DFT results

Task: estimate the LAK with a full core hole on r²SCAN geometries result for an O atom (neighbours Ga at 1.82 Å (which has 4 O), In at 2.06 Å (5 O), Zn at 2.11 Å (5 O)) in amorphous In-Ga-Zn oxide (In:Ga:Zn = 4:2:3) (defect-free, quenched sample 6, 1 eV broadening, energy scale calibrated to ZnO's measured peak) (remark: not checked against measurements; a learned potential made the glass).
Answer: peak absorption cross section at the oxygen K edge (1st peak out of 4) 0.82 Mb, σ_peak (O K-edge, 2nd of 4 peaks) 0.78 Mb, photoabsorption cross-section σ at the 3rd of 4 O K-edge peaks 0.75 Mb and O K-edge XAS peak cross-section (peak 4 of 4) 0.45 Mb

Q: What does HSE06-D3(BJ)//r²SCAN+rVV10 give for the etch step (*C)3Si• + ClF3(g) → (*C)3SiF + ClF2(g) (the dangling bond taking F from ClF3) on 4H-SiC(0001) surface with each topmost Si atom terminated by one H atom (0.98 nm² surface cell) (remark: not checked against measurements; a state is metallic, and so sensitive to the k-mesh; a structure isn't fully relaxed; its electronic state is in doubt; on the hexagonally stacked one of this polytype's two terraces)?
A: The E_des of the gaseous product is 0.08 eV.